Compound & Case & Method & Remark & Distance from the attacked In to the leaving O [Å] & Distance from the attacked In to the molecule's O [Å] & Distance from the molecule's O to the transferred H [Å] & Distance from the leaving O to the transferred H [Å] \\
\hline
InGaZnO4 in non-crystalline form & reaction In-O + H2O → In-OH + H-O of one molecule with one In-O bond, at one 2.19 Å bond picked as typical, with the attacked In bonded to 6 O, and the leaving O to 4 In at angles of 108°, 112° and 139° to the bond, with the molecule beside it, before it reacts & r2SCAN+rVV10 & a learned potential made the glass; other bonds change too & 2.21 & 2.89 & 1.05 & 3.16 \\